DFT results

## the transition state of the gas-phase ligand exchange AlHCl2 + SiH4 → AlH2Cl + SiH3Cl, singlet path
ωB97X-D3(BJ) results
r_Si–Cl (forming bond): 2.37 Å
Si–Cl Mayer bond order (forming bond): 0.59

## post-reaction complex for the gas-phase ligand metathesis Al(CH$_3$)$_2$Cl + SiH$_2$I$_2$ → Al(CH$_3$)$_2$I + SiH$_2$ClI, calculated as a singlet
ωB97X-D3(BJ) results
r_Si–Cl (bond formed during the reaction): 2.10 Å
Mayer bond order of the Si–Cl bond formed in the reaction: 0.97

## the transition state of the gas-phase ligand exchange SiHCl3 + Si(CH3)3(N(CH3)2) → SiHCl2N(CH3)2 + SiCl(CH3)3, singlet path
ωB97X-D3(BJ) results
r_Si–Cl (forming bond): 2.40 Å
Si–Cl Mayer bond order (forming bond): 0.57